{"formula": "RuCo3Hf4", "sg": "I4/mmm, #139", "xc": "r2SCAN meta-GGA", "mean Bader charge (Hf) [e]": 1.42, "mean Bader charge (Co) [e]": -1.25, "mean Bader charge (Ru) [e]": -1.96}
{"formula": "Ga2AgNaO4", "sg": "I-4, #82", "xc": "r2SCAN meta-GGA", "mean Bader charge (Na) [e]": 0.88, "mean Bader charge (Ag) [e]": 0.58, "mean Bader charge (Ga) [e]": 1.91, "mean Bader charge (O) [e]": -1.32}